When an O atom (neighbours Zn at 1.95 Å (which has 3 O), Zn at 1.98 Å (4 O), In at 2.15 Å (6 O), In at 2.34 Å (6 O); 2.83 Å from the defect) at an O vacancy holding one H (charge 0; as H on metal; the missing O was bonded to 1 In, 1 Ga and 1 Zn; nearest metals In at 1.9 Å, Zn at 2.0 Å, Ga at 2.3 Å, In at 2.8 Å and In at 3.5 Å) in amorphous form of InGaZnO4 is calculated with LAK on r2SCAN geometries (remark: a learned potential made the glass; it may ionize in a larger cell; this form is never the stable one in HSE06), the s-projected atomic spin population (PAW sphere) is 0.006 electrons and the atomic p spin population (PAW sphere) is 0.050 electrons.